[HSE06 hybrid DFT] rhombohedral BrPSr2 [R-3m]: calculated band gap = 2.22 eV
[r²SCAN+rVV10] Ti2AlB2 [P63/mmc]: net magnetic moment = 0.00 μB per atom
[r2SCAN meta-GGA] trigonal LiNaS2Zn [P3m1]: electronic permittivity by r2SCAN = 4.34
[r2SCAN meta-GGA] monoclinic ScCN2H(CN2) [Cm]: static dielectric constant = 9.4
[r²SCAN+rVV10] Ba2MgGe2 [P4/mbm]: formation energy = -0.50 eV per atom
[DD-RSH-CAM with spin-orbit coupling] Ga2BAs3O12 [C2]: calculated band gap = 8.88 eV
[r2SCAN meta-GGA] SrCO3 [Ama2]: density = 3.49 g/cm³, energy above competing phases = 77 meV/atom [expt.: SrCO3 (Pnma): density = 3.7 g/cm³ (288 to 298 K)]
[optB86b-vdW] CuI [P63/mmc]: calculated least direct gap = 0.87 eV [expt.: CuI (F-43m): band gap = 3.1 eV (approximate value)]
[r²SCAN+rVV10] tetragonal GeInLiTe4 [I-4]: energy above competing phases = 29 meV/atom
[r2SCAN meta-GGA] rhombohedral PRh4Si3 [R3]: density = 8.45 g/cm³, energy above competing phases = 178 meV/atom, cohesive energy = 5.54 eV/atom, states at Fermi level = 0.38 per eV per atom
[PET-OMat, Reuss's bound at 300 K, on a structure that the potential relaxed and DFT didn't] Nd3MgO [Pm-3m]: Reuss bulk modulus at 300 K by a learned potential = 56.5 GPa
[HSE06 hybrid DFT] antifluorite dipotassium monoxide [Fm-3m]: calculated least direct gap = 3.58 eV, density = 2.39 g/cm³, energy above competing phases = -139 meV/atom [expt.: density = 2.32 g/cm³ (cubic, 293 K, listed as specific gravity)]